Calculated properties

a 3-atom Cu cluster adsorbed on H-passivated Si(100)-2×1, one H bonded to every dimer atom (energetically preferred flat adsorption geometry) was studied in r2SCAN+rVV10 (remark: the flat form isn't level), where its shortest Cu-Cu distance in the cluster equals 2.34 Å, its shortest distance to a surface H atom equals 1.68 Å, its total Bader charge of the cluster equals 0.08 e, its total Hirshfeld spin moment of the cluster equals 0.1 μ_B and its cluster–support adhesion energy, E_adh (gas-phase cluster fixed in the adsorbed geometry as reference, positive for binding) equals 4.04 eV.